DFT results

At the HSE06 level, Sc on Zr's site next to Ta on Zr's site in monoclinic ZrO2 (P21/c) (charge +1, spin 1/2, about C1 symmetry, nucleus: Zr with 7 O at 2.06 to 2.23 Å, 2.2 Å from the atom with the most spin) (remark: the isotropic part is numerically unsure by about 3 MHz; the isotropic part lacks core polarization) shows a ⁹¹Zr hyperfine interaction tensor eigenvalue closest to zero of 9.16 MHz, a ⁹¹Zr hyperfine interaction tensor eigenvalue of second-largest magnitude of 9.74 MHz and a zirconium-91 principal hyperfine coupling (largest in magnitude) of 11.4 MHz.